Calculated properties

Crystal  Symmetry  Case  Theory  Electron affinity χ [eV]
Cd1 Ga4 P4 S1(01-120) surface  R3m  outermost layer CdGa4P4, subsurface S, from the bulk band edges  hybrid DFT (HSE06)  3.37